{"compound": "Cs2BeI5", "space_group": "Cm", "method": "r2SCAN+rVV10", "occupation n_5p per Cs atom": 6.0, "occupied Cs 5p band centre relative to EF [eV]": -8.14, "occupation n_5p per I atom": 5.3, "occupied I 5p band centre relative to EF [eV]": -2.00}
{"compound": "Rb2Cu(CO3)2", "space_group": "C2/m, no. 12", "method": "r2SCAN+U", "avg. Bader vol. (Rb) [Å³]": 26.0, "avg. Bader vol. (Cu) [Å³]": 13.4, "avg. Bader vol. (C) [Å³]": 3.1, "avg. Bader vol. (O) [Å³]": 15.8}
{"compound": "RbMgMnCl6", "space_group": "C2, no. 5", "method": "r2SCAN+U+rVV10", "VBM offset between the two spin channels [eV]": 0.65, "E_CBM(opposite spin) − E_CBM [eV]": 2.63}
{"compound": "Cs3In2Cl7", "space_group": "I4/mmm", "method": "r2SCAN+rVV10", "interband contribution to ε2 at 3 eV": 0.00, "interband contribution to ε2 at 5 eV": 1.4}
{"compound": "Ba2In7Ge", "space_group": "P-4m2, no. 115", "method": "r²SCAN", "position of the reflectivity dip [nm]": 540, "reflectance at the dip [%]": 58}
{"compound": "Ti2V3C4", "space_group": "C2/m, no. 12", "method": "r²SCAN", "unscreened Drude plasma energy [eV]": 3.02, "lowest bare plasma energy over all polarisations [eV]": 2.78, "lowest plasmon energy ħω_pl [eV]": 12.23, "solar absorptance of an opaque sample [%]": 46, "visible light transmittance of a 10 nm film [%]": 26, "bandwidth of hyperbolic dispersion [eV]": 0.00}
{"compound": "MnCo3P4", "space_group": "Pm, no. 6", "method": "r²SCAN", "Bader partial charge averaged over Mn sites [e]": 0.61, "Bader partial charge averaged over Co sites [e]": 0.23, "Bader partial charge averaged over P sites [e]": -0.32}
{"compound": "Cs2In4O7", "space_group": "P-31m, no. 162", "method": "r²SCAN", "heat of formation [eV atom⁻¹]": -1.74}